{"formula": "gaseous RuFCl2", "case": "name: dichlorofluororuthenium", "xc": "ωB97M-V//ωB97X-D3(BJ)", "multiplicity of the most stable spin state": 4}
{"formula": "single water molecule incorporated molecularly or as two hydroxyl groups in amorphous indium gallium zinc oxide (In:Ga:Zn = 10:1:1)", "case": "at a site beside a void where it rests at charge 0 as two hydroxyls, with O bonded to Zn at 2.11 Å, In at 2.16 Å, In at 2.26 Å, and O bonded to Zn at 2.10 Å, In at 2.14 Å, In at 2.39 Å", "xc": "HSE06", "remark": "a learned potential made the glass; not checked against measurements, and a related check on crystals missed; one site in one model; includes a lasting rearrangement of the glass", "energy difference ΔE (two hydroxyls minus intact molecule) [eV]": -0.99}
{"formula": "low-density amorphous InGaZnO4 (5.53 g/cm³)", "case": "O atom (bonded to 2 Ga and 1 Zn; 3.09 Å from the defect) at an O vacancy holding one H (charge +1; as H on metal; the missing O was bonded to 1 In and 2 Ga; nearest metals Ga at 1.7 Å, In at 2.2 Å, Ga at 2.5 Å, Zn at 3.0 Å and Ga at 3.5 Å)", "xc": "LAK on r2SCAN geometries", "remark": "such values missed their lab check; a learned potential made the glass", "C_Q (e²qQ/h) of ¹⁷O [MHz]": 4.77}
{"formula": "Si0.5Ge0.5(100)-(2×1), with one Cl on each dimer atom, after adsorbing 13.1 O per nm²", "case": "removal of one surface atom as SiCl2(g), 1.23 nm² cell", "xc": "HSE06//r2SCAN+rVV10", "remark": "not checked against measurements; a rebuilt layer, which a real surface needn't reach; an upper bound; one random arrangement of the alloy", "energy of removal at the most favourable site found, using surface ligands where any are needed [eV]": 4.15}
{"formula": "AlTi3C2 MAX phase", "case": "grain-boundary-free, perfectly rough surfaces (p = 0), orientationally averaged", "xc": "PBEsol + a Boltzmann size-effect model", "remark": "not checked against measurements; its bulk resistivity comes from a calculation that missed its lab check", "thin-film resistivity at 295 K and 5 nm thickness [micro-ohm cm]": 60.4, "thin-film resistivity at 295 K and 10 nm thickness [micro-ohm cm]": 44.9, "thin-film resistivity at 295 K and 20 nm thickness [micro-ohm cm]": 36.4, "thin-film resistivity at 295 K and 50 nm thickness [micro-ohm cm]": 31.3}
{"formula": "wet-etch step in which aqueous H2O2 breaks the Ge-O bond of the GeO2 cluster model Ge(OH)F2-OGe(OH)3 while keeping its own O-O bond", "case": "with 3 extra explicit water molecules and 1 M etchant, via an associative route", "xc": "ωB97M-V/SMD//B3LYP-D4", "remark": "this method missed its lab check; the change with temperature is unreliable", "largest free energy barrier at 80 °C measured from the reactants or any preceding minimum [kJ/mol]": 40.9, "log10 of the Eyring rate constant per bond (s⁻¹) at 80 °C and 1 M etchant": 6.8}
{"formula": "H interstitial near the interfaces of a Hf0.5Zr0.5O2/SiO2/Si(001) gate stack", "case": "2.8 Å into the amorphous SiO2 from interface 3, the second interface of SiO2 with Hf0.5Zr0.5O2, bonded to 1 O at charge +1, bonded to 1 Hf at charge -1", "xc": "TASK", "remark": "one site in one model; shallow levels aren't counted", "thermodynamically stable charge state with the Fermi level at the Si valence band maximum [e]": 1, "q at E_F = E_CBM of Si [e]": -1}
{"formula": "amorphous Si3N4 with 4.3 NH2 and 4.3 NH per nm²", "case": "reaction N-H* + Ru(C6H6)(chd) → N-Ru(chd)(C6H6·H)* (Ru(C6H6)(chd) = (benzene)(1,3-cyclohexadiene)ruthenium), 1.16 nm² cell", "xc": "rev-vdW-DF2//r2SCAN+rVV10", "remark": "r2SCAN+rVV10 missed its lab check on barriers; a lower path may exist; its edge-sharing tetrahedra may be unusually reactive; one patch of a glass that a learned potential made; the slab has a lower form", "ΔE‡ (from the adsorbed state) [eV]": 1.86, "energy of the transition state with respect to the separated reactants [eV]": 1.07}
{"formula": "gas-phase dissociation Mo(O)Et → MoO + C2H5", "xc": "B2GP-PLYP-D3(BJ)//ωB97X-D3(BJ)", "remark": "not checked against measurements", "BDE(0 K) [eV]": 2.74}
{"formula": "the aqueous cleavage of the Si-O bond of SiH-O at a corner of the cage Si4O6, whose other corners bear H (a cluster model of hydrogen silsesquioxane) by H3PO4", "case": "3 further explicit waters, etchant at 1 mol/L, associative path", "xc": "PBE0-D3(BJ)/SMD//B3LYP-D4", "remark": "this method missed its lab check", "largest free energy barrier at 25 °C measured from the reactants or any preceding minimum [kJ/mol]": 37.9, "log10 of the Eyring rate constant per bond (s⁻¹) at 25 °C and 1 M etchant": 6.2}
{"formula": "a 2-atom Cu cluster on Si(100)-(2×1), with one NH2 and one H on each dimer, and every NH2 on the same side of the row", "case": "lowest form found, unreacted with the surface", "xc": "rev-vdW-DF2", "remark": "the same calculation in r2SCAN+rVV10 missed its lab check; an atom lies within the surface; may include a change of the surface itself; includes the cost of raising sunken adatoms to the surface; a much lower form may have been missed; rests on an intact structure that is metastable against reacting with the surface", "−E_form per atom of the adsorbed cluster, relative to isolated adatoms (positive = stable) [eV]": 0.52, "detachment energy of one atom to an isolated adatom [eV]": 1.04}
{"formula": "anatase cell of 8 TiO2 units with 4 In and 4 Ta occupying Ti positions", "case": "lowest in energy of the arrangements tried, relaxed to σ_ij = 0, P2/c space group", "xc": "r2SCAN+rVV10", "remark": "not checked against measurements", "shortest unit-cell edge [Å]": 3.959, "intermediate unit-cell length [Å]": 3.959, "maximum cell edge length, max(a, b, c) [Å]": 10.507, "cell volume per formula unit [Å3]": 41.16, "max. displacement from ideal site [Å]": 0.14}